According to PBE0@PBE, a (001) slab of clinoenstatite-type MgGeO3 (5.1 Å thin film) has an electron affinity of 2.78 eV.

At the HSE06@PBE level, a two-dimensional (2D) nanosheet of Hf3ZrSe8 [P2/m, #10] (layer number N = 1) shows an electron affinity of 4.67 eV.

According to DFT-PBEsol, a two-dimensional (2D) nanosheet of BiSb3Te6 has an electron affinity of 4.35 eV.

At the WC level, a sheet of AsSbBr3I3 (remark: doubtful) shows an electron affinity of 4.22 eV.

According to r2SCAN+D3(BJ), a two-dimensional (2D) nanosheet of SnSSe [P21/m, #11] (layer count 2) has an electron affinity of 5.27 eV.

At the WC level, a (11-20) slab of CdHgSeTe [P3m1, #156] (9.1 Å thin film) shows an electron affinity of 4.28 eV.

At the DFT (LDA) level, a two-dimensional (2D) nanosheet of WMoSe4 [C2/m, #12] (layer number N = 1) shows an electron affinity of 3.92 eV.

According to HSE06@PBE, a (111) slab of vacancy-ordered double perovskite Cs2ZrI6 (13.3 Å thin film) has an electron affinity of 3.08 eV.

At the r2SCAN+rVV10 level, a (010) slab of Ta2O5 [Cmmm, #65] (19.4 Å thin film) shows an electron affinity of 4.49 eV. Experimentally, Ta2O5 (phase not stated) has an electron affinity of 3.3 eV.

According to DFT-PBE, a (110) slab of Pb4SSe3 [P4/mmm, #123] (6.0 Å thin film) has an electron affinity of 2.96 eV.

At the WC level, a (11-20) slab of Sn2GeSeTe2 [P3m1, #156] (6.4 Å thin film) shows an electron affinity of 4.16 eV.

At the rev-vdW-DF2 level, a two-dimensional (2D) nanosheet of CdI2-type PtO2 (layer count 2) shows an electron affinity of 5.76 eV.

At the rev-vdW-DF2 level, a two-dimensional (2D) nanosheet of Ge2SSe [Pmc21, #26] (layer count 2) (remark: doubtful) shows an electron affinity of 3.64 eV.

At the HSE06@PBE level, a (0001) slab of InGaO3 [R-3, #148] (19.1 Å thin film) shows an electron affinity of 4.48 eV.

At the RPBE level, a (010) slab of TiO2 [Pnma, #62] (9.4 Å thin film) shows an electron affinity of 4.26 eV. In the lab, TiO2 (phase not stated) shows an electron affinity of 4 eV.

According to DFT (LDA), a (010) slab of GeSc2SeTe3 [Imm2, #44] (5.7 Å thin film) has an electron affinity of 4.46 eV.

At the DFT-HSE06 level, Te on the S site (Te(S)) in a sheet of WS2 (site fraction 1/24) (remark: doubtful) shows an electron affinity of 3.63 eV.

At the DFT-r2SCAN level, a two-dimensional (2D) nanosheet of GeBr2 shows an electron affinity of 3.94 eV.

At the HSE06@PBE level, the (010) surface of Cd3SSeTe [Imm2] (4.4 Å film) shows an electron affinity of 3.55 eV.

According to DFT-PBE, a (100) slab of LaSi2NbO8 [I-4m2, #119] (10.4 Å thin film) has an electron affinity of 4.52 eV.

According to DFT (LDA), a two-dimensional (2D) nanosheet of brucite MgH2O2 [P-3m1, #164] (layer number N = 1) has an electron affinity of 1.32 eV.

At the HSE03 level, the (11-20) surface of Mg2SSe [R-3m] (9.4 Å film) shows an electron affinity of 3.54 eV.

According to DFT (LDA), a (11-20) slab of Al3P2As [P3m1, #156] (3.9 Å thin film) has an electron affinity of 4.01 eV.

At the HSE06@PBE level, a (010) slab of TaNbO5 [P21/m, #11] (7.7 Å thin film) shows an electron affinity of 3.35 eV.

According to DFT (LDA), a (100) slab of GeSiO4 [Cmmm, #65] (6.1 Å thin film) has an electron affinity of 5.47 eV.

According to DFT (LDA), a sheet of Sb6STe8 [C2/m] (1 layer) has an electron affinity of 4.33 eV.

At the PBE+D3(BJ) level, the (11-20) surface of wurtzite AlSb [P63mc] (6.6 Å film) shows an electron affinity of 4.44 eV. Measurements on AlSb (cubic, F-43m) find an electron affinity of 3.6 eV.

At the RPBE level, a (100) slab of YSc2InN4 [I4/mmm, #139] (7.0 Å thin film) shows an electron affinity of 2.28 eV.

At the HSE06@PBE level, a (010) slab of GaAl2P2As [Imm2, #44] (17.8 Å thin film) shows an electron affinity of 4.02 eV.

At the HSE06@PBE level, the (010) surface of In2GaP3 [Imm2] (12.1 Å film) shows an electron affinity of 3.58 eV.

At the HSE06@PBE level, the (11-20) surface of CdZnSe2 [P3m1] (4.2 Å film) shows an electron affinity of 3.44 eV.

At the r2SCAN+SOC level, a (001) slab of rock-salt TlBr (13.5 Å thin film) shows an electron affinity of 2.93 eV.